## 2H-SnS2 [P-3m1], -2% (0001) biaxial strain
PBEsol on HSE06 bands + spin-orbit coupling results
directionally averaged electron mobility at room temperature: 75.49 cm²/(V s)
mean mobility of electrons parallel to the strained plane at room temperature: 83.46 cm²/(V s)
μe at room temperature (⊥ strained plane): 59.55 cm²/(V s)
directionally averaged hole mobility at room temperature: 28.10 cm²/(V s)
average μh in the strain plane at room temperature: 36.69 cm²/(V s)
hole mobility perpendicular to the strained plane at room temperature: 10.92 cm²/(V s)
lab value: SnS2 (P-3m1): electron mobility 46 cm²/(V s) (single crystal, 298 K, n-type, vapor transport, annealed 500 C in sulfur)